Ca2Cu7Al3 intermetallic in P2/m; r²SCAN; unscreened plasma energy of free electrons: 5.82 eV; least unscreened plasma energy over polarisations: 4.91 eV; lowest plasmon: 12.89 eV; plasmonic quality −ε1/ε2 at 633 nm: 1.6; sunlight absorbed by an opaque piece: 26 %; daylight through a 10 nm film: 47 %
perovskite iron titanium trioxide; r²SCAN+U; field gradient Vzz (Fe): 16.2 ×10²¹ V/m²; field gradient's asymmetry (Fe): 0.17; field gradient Vzz (Ti): 2.38 ×10²¹ V/m²; field gradient's asymmetry (Ti): 0.80; quadrupole coupling size (Ti): 14.2 MHz; highest NQR line (Ti): 2.84 MHz
silver magnesium uranium selenide (Ag3Mg2USe6) in C2/m; HSE06; calculated least direct gap: 1.53 eV
SrBr2 (strontium dibromide) in P4/n; r²SCAN+rVV10; elastic constant (C11): 55.6 GPa; elastic constant (C12): 21.4 GPa; elastic constant (C13): 16.2 GPa; elastic constant (C33): 37.4 GPa; elastic constant (C44): 13.6 GPa; elastic constant (C66): 15.4 GPa
strontium bismuth scandium oxide (SrBi2ScO6) in R3; r²SCAN; formation energy: -2.17 eV per atom
CuZn2In intermetallic in P21/m; r²SCAN; absorption of a small sphere in water (400 to 700 nm): 6.5 μm²/μm³; absorption of a small sphere in water (700 to 1350 nm): 1.9 μm²/μm³
Y3MnIr8 in R3m; r²SCAN; magnetic moment: 0.00 μB per atom
silver indium telluride (AgIn2Te3) in Imm2; r²SCAN+rVV10; bulk modulus: 31 GPa
W2NCl8 in P-1; r²SCAN+U+rVV10; elastic constant (C44): 8.0 GPa; elastic constant (C55): 8.9 GPa; elastic constant (C66): 4.7 GPa; elastic constant (C14): 0.1 GPa; elastic constant (C15): -3.6 GPa; elastic constant (C16): 1.1 GPa
barium silver fluoride (BaAgF5) in C2/c; r²SCAN; hole mass (along c): 0.58 m_e
zirconium cobalt copper silicide (ZrCoCuSi2) in I-4m2; r²SCAN; bulk modulus: 169 GPa
GdRhIn intermetallic in P-62m; r²SCAN; field gradient Vzz (Gd): -4.46 ×10²¹ V/m²; field gradient's asymmetry (Gd): 0.28; quadrupole coupling size (Gd): 137 MHz; highest NQR line (Gd): 69.4 MHz; field gradient Vzz (In): 2.41 ×10²¹ V/m²; field gradient's asymmetry (In): 0.91
Ca3Ga4Ge2 in C2/m; r²SCAN; interband ε2 (0.5 eV): 12; interband ε2 (0.75 eV): 11; interband ε2 (1 eV): 11; interband ε2 (1.25 eV): 11; interband ε2 (1.5 eV): 11; interband ε2 (2 eV): 17
Sr3Pt5In6 in Pmmn; r²SCAN; states at Fermi level with spin-orbit coupling: 0.48 per eV per atom
C14H8N2O2 in P21/c; r²SCAN + spin-orbit coupling; valence spin splitting: 0.00 meV; valence spin splitting coefficient α: 0.00 eV Å; conduction spin splitting: 0.00 meV; conduction spin splitting coefficient α: 0.00 eV Å
C10H10N2O2S in Cc; r²SCAN+rVV10 shifted to the HSE06 gap; refractive index at long wavelengths: 1.78; electronic permittivity: 3.17; refractive index at 589 nm: 1.83; birefringence at long wavelengths: 0.188; birefringence at 589 nm: 0.217; Abbe number: 20